Simulation summary

VCaKO$_{4}$ (space group No. 14), temperature: 300 | HSE | lattice thermal conductivity along the c axis at 300 K (BTE, HSE06) 0.81 W m⁻¹ K⁻¹
V$_{3}$BiLa$_{2}$O$_{12}$ (space group No. 15), temperature: 300 | HSE | lattice thermal conductivity along the c axis at 300 K (BTE, HSE06) 1.41 W m⁻¹ K⁻¹
Au$_{5}$Na$_{3}$S$_{4}$ (space group No. 37), temperature: 300 | HSE | lattice thermal conductivity along the c axis at 300 K (BTE, HSE06) 0.51 W m⁻¹ K⁻¹
GaCs$_{3}$O$_{3}$ (space group No. 14), temperature: 300 | HSE | lattice thermal conductivity along the c axis at 300 K (BTE, HSE06) 0.49 W m⁻¹ K⁻¹
La$_{2}$Se$_{3}$O$_{9}$ (space group No. 2), temperature: 300 | HSE | lattice thermal conductivity along the c axis at 300 K (BTE, HSE06) 1.13 W m⁻¹ K⁻¹
HfZnN$_{2}$ (space group No. 156), temperature: 300 | HSE | lattice thermal conductivity along the c axis at 300 K (BTE, HSE06) 8.76 W m⁻¹ K⁻¹
TaSnInO$_{6}$ (space group No. 102), temperature: 300 | HSE | lattice thermal conductivity along the c axis at 300 K (BTE, HSE06) 16.88 W m⁻¹ K⁻¹
2H-TaLiS$_{2}$ (space group No. 194), temperature: 300 | HSE | lattice thermal conductivity along the c axis at 300 K (BTE, HSE06) 2.26 W m⁻¹ K⁻¹
AlGeO$_{3}$ (space group No. 162), temperature: 300 | HSE | lattice thermal conductivity along the c axis at 300 K (BTE, HSE06) 33.78 W m⁻¹ K⁻¹
Ta$_{2}$O$_{5}$ (space group No. 15), temperature: 300 | HSE | lattice thermal conductivity along the c axis at 300 K (BTE, HSE06) 3.00 W m⁻¹ K⁻¹ [measured: Ta2O5 (phase not stated): thermal conductivity = 0.2 W/(m K) (thin film coating, photothermal displacement)]
ZnAlSiN3 (space group Cm), temperature: 300, grain: 20 | HSE | lattice thermal conductivity along the c axis at 300 K (BTE, HSE06) 58.23 W m⁻¹ K⁻¹
GaAlO3 (space group R3c), temperature: 300, grain: 20 | HSE | lattice thermal conductivity along the c axis at 300 K (BTE, HSE06) 18.72 W m⁻¹ K⁻¹